[HSEsol] tetragonal barium peroxide [I4/mmm, #139], -1.5% biaxial strain in the (110) plane: calculated band-gap energy = 3.59 eV
[PBEsol+U] Ag4Zn2Si2Se3S5 [P1]: calculated band-gap energy = 1.41 eV